DFT results

crystal	case	functional	remark	stable charge q for EV ≤ EF ≤ EC of Si [e]
a Si dangling bond (backed by two Si and one O) with added H near the interface of HfSiO4 on Si(001)	0.7 Å into the Si from interface 1, the upper (001) face of Si against HfSiO4	DFT (r2SCAN)	one site in one model; shallow levels aren't counted; a lower structure may be missing	0.00
regular Si atom (as a self-trapping site) near the interface of SiO2 on Si(001)	4.0 Å into the amorphous SiO2 from interface 2, at a site bonded to 4 O	hybrid DFT (HSE06)	one site in one model; shallow levels aren't counted	0.00